DFT results

We ran r2SCAN meta-GGA on VMo₄ (No. 166) and found that its DOS at EF is 0.49 per eV per atom. We ran r2SCAN meta-GGA on SrGa₃ (No. 194) and found that its DOS at EF is 0.48 per eV per atom. We ran r2SCAN meta-GGA on Co₃Cu₂Al₈ (No. 65) and found that its DOS at EF is 0.32 per eV per atom. We ran r2SCAN meta-GGA on W₂Mo₉ (No. 12) and found that its DOS at EF is 0.52 per eV per atom. When NiPtZn₂ (No. 59) is calculated with r2SCAN meta-GGA, the DOS at EF is 0.34 per eV per atom. We ran r2SCAN meta-GGA on TaIrAl (No. 107) and found that its DOS at EF is 0.56 per eV per atom. When Hf₂MoRu (No. 123) is calculated with r2SCAN meta-GGA, the DOS at EF is 0.91 per eV per atom. When Mg₂Pd₂Zn (No. 71) is calculated with r2SCAN meta-GGA, the DOS at EF is 0.30 per eV per atom.